Computed values

formula	space group	case	functional	electronic density of states near the Fermi level (within about 0.4 eV) [states/eV per atom]
Nb5Au2	I4/mmm	neutral Nb vacancy (next to 14 Nb), 35-atom cell	r2SCAN	0.915
Sc3Zn2Ga	P-3m1	-	HSE06	0.494
MgPd14Sb	P4/mmm	-	WC	1.170
Hf2ZrC2N	P3m1	B_C (next to 6 Hf), 25% B	SCAN	0.220